Calculated properties

compound; symmetry; case; functional; remark; result
Hf₂TiS₆; C2/m, no. 12; freestanding sheet, 1L nanosheet; DFT (r2SCAN); -; ionization energy 6.44 eV
γ-MoC; P-6m2; (11-20) surface, 10.2 Å film; PET-OMat-S (machine-learned potential); -; surface energy 3.45 J/m2
NaBaP; P6̄2m, no. 189; (101̄0) surface plane, 6.8 Å thin film; B3LYP; -; ionization energy 2.92 eV
ZnAg₅Sb₂; Cm, no. 8; middle pair; DFT-PBEsol; -; density of states within about 0.4 eV of the Fermi level 0.317 states/eV per atom
rhombohedral tetraaluminium tricarbide; -; (101̄1) surface plane, 11.5 Å thin film; DFT-PBEsol; -; electron affinity 2.82 eV
Sn₂Si₃GeN₈; Pm, no. 6; -; DFT (r2SCAN); -; "highest zone-centre vibration of the computed cell 1014 cm⁻¹; energy of mixing from SnGe2N4 and SnSi2N4 in the Pm structure -13.89 meV/atom"
Ag9InGaBi; P3; neutral Ag interstitial, 36-atom cell; DFT-PBE; -; density of states within about 0.4 eV of the Fermi level 0.293 states/eV per atom
CdCl2-type nickelous iodide; -; freestanding sheet, 3-layer; DFT-PBEsol; not the ground state; electron affinity 5.07 eV
Ge₃Si₃N₈; P6̄, no. 174; neutral Si-on-Ge antisite defect, 28-site supercell; HSE06@PBE; -; "theoretical widest gap near the Fermi level 4.455 eV; theoretical gap between filled and empty levels 4.455 eV"
MgCuSn; F4̄3m, no. 216; neutral Cu vacancy defect, 24 atoms per supercell, pure elements as reference; PET-OMat-S (machine-learned potential); -; defect formation energy 0.81 eV
AuYS₂; P3m1, no. 156; (112̄0) surface plane, 11.0 Å thin film; DFT (r2SCAN); -; electron affinity 3.15 eV
CdZnAl2Ga2O8; Imm2; -; PBEsol+U; -; theoretical band gap 2.59 eV
Ge₅SiN₈; R3̄m, no. 166; Bi at the Ge position (4-fold site), sublattice concentration 1/10; DFT-PBEsol; -; substitution energy 4.25 eV
Nb₂CN; R3̄m, no. 166; neutral C-on-N antisite defect, 28 atoms per supercell, pure elements as reference; LAK; doubtful: it includes the strain energy of another functional's geometry; defect formation energy 1.03 eV
HfTiSe4; P-3m1; neutral Hf vacancy, 24-atom cell, from the pure elements; rev-vdW-DF2; doubtful: it includes the strain energy of another functional's geometry; defect formation energy 6.42 eV
YSc₂N₃; Immm, no. 71; (010) surface plane, 6.9 Å thin film; DFT (LDA); -; work function 3.66 eV
Sc₄InN₅; R3̄m, no. 166; -; DFT-PBE; -; "lattice constant a 3.226 Å; lattice constant c 39.21 Å"
VMnB₈; P2/m, no. 10; -; MACE-MPA-0 (machine-learned potential); -; volume 7.6 Å³/atom
Hf6CN5; C2/m; (100) surface, 13.5 Å film; DFT-PBEsol; -; work function 2.28 eV
HgCd2STe2; P3m1; -; DFT-PBE; -; theoretical gap between filled and empty levels 0.000 eV
Ga₄Al₂P₃As₃; Cm, no. 8; -; DFT-PBE; -; mean distance from As to its 4 nearest neighbours 2.467 Å
MoSSe; -; Bi at the Mo position (next to 4 S and 2 Se) in a sheet, x_Bi = 12.5%; DFT (r2SCAN); doubtful: the moment doesn't fit the electron count, so bands are partly filled on this k-mesh; "net spin moment of the cell 0.778 μB; largest spin moment on one atom 0.176 μB"
CuPt-ordered Ga2PAs; R3m; (11-20) surface, 3.9 Å film; DFT-PBE; -; electron affinity 3.67 eV
SnGe5Si2; P3m1; neutral Ge vacancy (site 4 of 5), 32-atom cell; DFT-PBE; -; density of states within about 0.4 eV of the Fermi level 0.209 states/eV per atom